* hexagonal gadolinium indate: r2SCAN meta-GGA band-gap shift per unit pressure 14.9 meV/GPa, computed band-gap deformation potential dE_g/d ln V -2.29 eV, computed dE_g^dir/d ln V -3.00 eV, log-log slope of magnetic moment versus volume 0.02, B 154 GPa
* Ac<sub>2</sub>NSeBr (C2/m): r2SCAN+rVV10 computed VBM–CBM gap 1.36 eV
* In3Zr3TiS8 (R-3m): r2SCAN meta-GGA PDOS(E<sub>F</sub>) of indium 5s orbitals per eV per atom of In 0.047, PDOS(E<sub>F</sub>) of indium 5p orbitals per eV per atom of In 0.30, PDOS(E<sub>F</sub>) of zirconium 4d orbitals per eV per atom of Zr 0.95, PDOS(E<sub>F</sub>) of titanium 3d orbitals per eV per atom of Ti 1.77, PDOS(E<sub>F</sub>) of sulfur 3p orbitals per eV per atom of S 0.12
* YPt7 (Fm-3m): r2SCAN meta-GGA CIELAB lightness L* 83, redness (a*) 0.00, b* 10, chroma C* 10
* TbNi₄Si (Cmmm, no. 65): r2SCAN meta-GGA absorption cross section per particle volume (C<sub>abs</sub>/V) for a small sphere immersed in water, 400 to 700 nm 22 μm²/μm³, absorption cross section per particle volume (C<sub>abs</sub>/V) for a small sphere immersed in water, 700 to 1350 nm 4.2 μm²/μm³
* Cu<sub>3</sub>PtY<sub>2</sub>Ge<sub>4</sub> (P-4m2): r2SCAN meta-GGA real part ε<sub>1</sub> of the complex permittivity for 633 nm light -3.5, imaginary part of the relative permittivity at 633 nm 16
* RuLa<sub>4</sub>Se<sub>2</sub>S (P2/m): r2SCAN+rVV10 volume 27.4 A^3/atom
* Ac<sub>2</sub>CeRb<sub>3</sub>Se<sub>6</sub> (C2/m): HSE06 hybrid DFT computed VBM–CBM gap 3.17 eV